DFT-PBEsol predicts that the Hf₃SiO₈(100) surface [Cmmm] (9.9 Å slab) has an ionisation energy of 6.42 eV.
WC gives the (100) surface of GeSi5 [I-4m2] (3.9 Å film, hydrogen-capped) an ionisation energy of 5.04 eV.
HSE06@PBE gives a neutral missing Se atom in a sheet of gallium selenide (supercell size: 36 atoms) (remark: doubtful: differences from other cells or methods may come from unequal k-meshes, smearings or other settings) an ionisation energy of 5.68 eV.
HSEsol gives a (11-20) film of Na2HCl (about 7 Å thick ({110} on the underlying cubic axes), with I for the outermost Cl) an ionisation energy of 6.04 eV.